DFT results

We ran GGA-PBEsol on randomly placed Sn atoms on Si sites in CoSi2 in No. 225 (defect-to-lattice-site ratio 5.8:100, corresponding to 9% of the silicon positions) and found that its minimum Sn–Sn nearest-neighbor distance is 2.80 Å, its minimum Sn–Co nearest-neighbor distance is 2.38 Å, its minimum Sn–Si nearest-neighbor distance is 2.67 Å, its minimum Co–Co nearest-neighbor distance is 3.47 Å, its minimum Co–Si nearest-neighbor distance is 2.20 Å and its minimum Si–Si nearest-neighbor distance is 2.55 Å.